We ran HSE06 on r2SCAN+rVV10 geometries on the P21/c phase of Hf0.5Zr0.5O2 (epitaxial constraint: polar phase (011), biaxial strain -2%, orientation of lowest energy for this phase, 1 SQS, Hf16Zr16O64) (remark: not checked against measurements) and found that its calculated bandgap energy is 5.62 eV.
When AlN with 16.7% cation-site Fe doping in the layered-hexagonal (h-BN-type) phase, layers held planar (σ = 0, single SQS configuration, Al40Fe8N48) is calculated with HSE06 on r2SCAN+rVV10 geometries (remark: this method missed its lab check; an electronic state is unsure), the calculated bandgap energy (counting any defect levels) is 0.67 eV.
We ran HSE06 on r2SCAN+rVV10 geometries on ZrO2:(Ge,Ce) in the polar Pca2₁ phase, on 6.25% and 6.25% of cation sites respectively (σ = 0, single SQS configuration, Zr28Ge2Ce2O64) (remark: not checked against measurements) and found that its calculated bandgap energy (counting any defect levels) is 3.99 eV.
We ran HSE06 on r2SCAN+rVV10 geometries on polar orthorhombic (Pca21) HfO2 with La on 6.25% of the cation sites and compensating vacancies on 1.56% of the O sites (epitaxial constraint: polar phase (111), biaxial strain -1%, orientation of lowest energy for this phase, 1 SQS, Hf30La2O63) (remark: not checked against measurements) and found that its calculated bandgap energy (counting any defect levels) is 5.05 eV.